Simulation summary

SrBiSe2F (P4/nmm), sheet, 1 layer by HISS -> average electron effective mass 0.11 mₑ
Pb2Sn2S3Te (P-1) by HSE06 hybrid DFT (remark: doubtful) -> average electron effective mass 0.12 mₑ
MgCd3SeTe3 (P3m1, #156) by HISS -> average electron effective mass 0.16 mₑ
AsSe2 (C2/m, #12), free-standing 2D crystal, 2 layers by r2SCAN+D3(BJ) -> average electron effective mass 0.25 mₑ
Cs4CuAgAs2 (C2/m, #12) by r2SCAN meta-GGA -> average electron effective mass 0.42 mₑ
InGa3AlP5 (Cm, #8) by DFT-LDA -> average electron effective mass 0.11 mₑ
MgPdO3 (R-3, #148) by HSE06 hybrid DFT -> average electron effective mass 1.67 mₑ
Ag2TeS3 (Cc, #9) by TPSS -> average electron effective mass 0.48 mₑ
Ga2Al3N5 (C2/m, #12) by r2SCAN+D3(BJ)-ATM (remark: doubtful) -> average electron effective mass 0.37 mₑ
CsSnSbBr6 (P312, #149) by r2SCAN-L -> average electron effective mass 0.75 mₑ
AgBiOSe (P4/nmm, #129) by r2SCAN+D3(BJ)-ATM -> average electron effective mass 0.20 mₑ
copper(II) hexafluorozirconate (C2/m, #12) by r2SCAN meta-GGA (remark: doubtful) -> average electron effective mass 1.63 mₑ